Computed values

Q: What does DFT-PBEsol give for orthorhombic PdRb2F2Br2 [Pmm2]?
A: The low-frequency dielectric constant is 6.1.

Task: estimate the DFT-PBEsol result for powellite (calcium molybdate) ((001)-plane biaxial strain: +1%).
Answer: low-frequency dielectric constant 12.2
Experiment gives unstrained CaMoO4 (scheelite, I41/a) a static permittivity of 9.5 (ceramic, microwave, 2% Mo excess, sintered at 1000 C).

Task: estimate the DFT (r2SCAN) result for trigonal Zr2HfSiC4 [P3m1] ((11-20)-plane biaxial strain: +0.75%) (remark: doubtful).
Answer: low-frequency dielectric constant 19.0

Q: What does N12 give for C [Fd-3m] (+2.25% shear strain between [001] and [110])?
A: The low-frequency dielectric constant is 6.5.
Measurements on unstrained C (cubic, Fd-3m) find a static permittivity of 5.7.